Computed values

| crystal | symmetry | system | method | remark | result | experimental value |
|---|---|---|---|---|---|---|
| TiTaSi2 | P-6m2 | -1.2% uniaxial strain along [001] | revPBE | - | density of states within about 0.2 eV of the Fermi level 0.429 states/eV per atom; mean Fermi velocity 6.399 10⁵ m/s | - |
| YHfRu2 | P4/mmm | on the lattice of ScHfRu2 | PBE | - | density of states within about 0.2 eV of the Fermi level 0.357 states/eV per atom; mean Fermi velocity 7.536 10⁵ m/s | - |
| strontium hafnium manganese oxide Sr2HfMnO6 | P4/mmm, no. 123 | under 20 GPa | PBE | not the ground state; doubtful | density of states within about 0.2 eV of the Fermi level 0.082 states/eV per atom; spin polarisation near the Fermi level 99.90 % | - |
| titanium chromium nitride Ti2CrN3 | P-3m1, no. 164 | - | PBEsol | - | density of states within about 0.2 eV of the Fermi level 0.483 states/eV per atom; spin polarisation near the Fermi level 13.90 %; largest spin moment on one atom 2.035 μB | - |
| gallium(III) arsenide | P63/mmc, no. 194 | - | LDA | - | density of states within about 0.2 eV of the Fermi level 0.454 states/eV per atom; mean Fermi velocity 8.560 10⁵ m/s | - |
| LaGa2 | P6/mmm | - | PBEsol | - | density of states within about 0.2 eV of the Fermi level 0.552 states/eV per atom; mean Fermi velocity 4.570 10⁵ m/s; melting point 1620 K | melting point 1450 °C (congruent) |
| EuFe2PAs | I4mm, no. 107 | ε_[100] = -0.8%, uniaxial | PBE | doubtful | density of states within about 0.2 eV of the Fermi level 0.876 states/eV per atom; spin polarisation near the Fermi level 40.29 % | - |
| W3Pt intermetallic | Pm-3m, no. 221 | - | PBEsol | - | density of states within about 0.2 eV of the Fermi level 0.741 states/eV per atom; mean Fermi velocity 6.309 10⁵ m/s; Drude plasma energy (mean over directions) 7.351 eV; resistivity times mean free path, ρλ (mean over directions) 6.060 10⁻¹⁶ Ω m² | - |
| HfTa3 | Cmmm | - | PBE | - | density of states within about 0.2 eV of the Fermi level 1.472 states/eV per atom | - |
| ilmenite-type CoMnO3 | - | - | LDA (VWN) | not the ground state | density of states within about 0.2 eV of the Fermi level 1.119 states/eV per atom; spin polarisation near the Fermi level -34.00 %; largest spin moment on one atom 2.429 μB | - |
| AuGaSeTe | R3m, no. 160 | - | LDA | - | density of states within about 0.2 eV of the Fermi level 0.683 states/eV per atom; mean Fermi velocity 4.156 10⁵ m/s | - |
| platinum palladium silicide PtPdSi | P3m1, no. 156 | [1-100], [0001] shear strain component = +3% | PBE | - | density of states within about 0.2 eV of the Fermi level 0.284 states/eV per atom; energy relative to the unstrained cell 3.576 meV/atom; shear stress 2.463 GPa | - |
| CaBe2Ge2-type SrPt2As2 | - | - | WC | doubtful | density of states within about 0.2 eV of the Fermi level 0.618 states/eV per atom | - |
| Ga2Ta3 intermetallic | P4/mbm, no. 127 | - | LDA | - | density of states within about 0.2 eV of the Fermi level 0.315 states/eV per atom | - |
| platinum | Fm-3m, no. 225 | - | PBE+SOC | - | density of states within about 0.2 eV of the Fermi level 1.648 states/eV per atom; mean Fermi velocity 3.870 10⁵ m/s | - |
| indium metal | I41/amd, no. 141 | - | PBEsol | - | density of states within about 0.2 eV of the Fermi level 0.570 states/eV per atom; mean Fermi velocity 12.40 10⁵ m/s | - |